First-principles data

monoclinic In<sub>3</sub>PAs<sub>2</sub> in #5 | SevenNet-l3i5+D3(BJ) (machine-learned potential) | V/N: 27.6 A^3/atom